Calculated properties

With HSE06 hybrid DFT, we obtain for Al3 In2 N6 Sc1 in P3m1 a calculated maximum bandgap in the neighbourhood of the Fermi energy of 1.796 eV and a calculated E$_{gap}$ (HOMO-LUMO) of 1.796 eV.
With PW91, we obtain for the (100) surface of Ni3Fe in I4/mmm (7.0 Å film) a net spin moment of 1.2 μB per atom.
Calculations on the (10-10) surface of TiCrC2 in R-3m (3.4 Å film) with DFT (PBE) (remark: doubtful) yield a mean nearest-neighbor separation of 1.969 angstrom, a distance between the top and bottom atomic planes of the slab of 2.289 angstrom and a shortest interatomic distance of 1.910 angstrom.
Calculations on a free-standing 2D crystal of germanium telluride with DFT-LDA yield a VBM depth below vacuum of 4.3 eV.
With DFT (PBEsol), we obtain for ordered Hg$_{0.25}$Mg$_{0.75}$S$_{0.5}$Te$_{0.5}$(11-20) in P3m1 (10.8 Å slab) an electron affinity χ of 3.7 eV.
Calculations on Sn substituting for P in Ga4N3P in P3m1 (1 in 4) with DFT (PBE) yield a ΔE$_{sub}$ of 2.3 eV.
Calculations on ordered Ga$_{0.4}$Al$_{0.6}$As in Cm with DFT (PBEsol) (remark: doubtful: it relaxed to a cell whose proportions differ from the given one's by over 8%) yield an electron effective mass m* of 0.07 m_e.
Calculations on a neutral Ba vacancy defect (site 2 of 2) in Ba3 P4 in Cc (28-atom cell, P-rich growth conditions) with MACE-MPA-0 (machine-learned potential) yield a formation energy of 0.7 eV.
Calculations on dicesium trisulfide(1 0 0) in Cmc2$_{1}$ (7.6 Å slab) with HSE06@PBE yield an electron affinity χ of 2.0 eV.
Calculations on ordered Cd$_{0.6}$Zn$_{0.4}$S(0 1 0) in Cm (4.0 Å slab) with HSEsol yield a calculated band gap of 3.3 eV.
With DFT (PBEsol), we obtain for HfTiGe2Si2 in F222 an atomic volume of 16 Å3/atom.
Calculations on Mn1 Nb2 Si6(0 0 1) in C222 (19.6 Å slab) with MACE-MPA-0 (machine-learned potential) yield a surface energy γ of 2.0 J/m^2.
With PET-OMat-S (machine-learned potential), we obtain for Hf3ZrCN in Amm2 an atomic volume of 16 Å3/atom.
With r2SCAN+D3(BJ), we obtain for a neutral S vacancy (site 2 of 4) in Mo4S4SeTe3 in P3m1 (36-atom cell) a mean radial displacement of the defect's first coordination shell (positive outward) of 0.046 angstrom and a greatest distance moved by any host atom of 0.149 angstrom.
With PET-OMat-S (machine-learned potential), we obtain for Br1 Cl3 H4 Sr4 in I4mm an atomic volume of 21 Å3/atom.
Calculations on hcp aluminum in P6$_{3}$/mmc (-2.4% biaxial strain in the (0001) plane) with DFT (PBE) yield an electronic density of states near the Fermi level (within about 0.4 eV) of 0.411 states/eV per atom.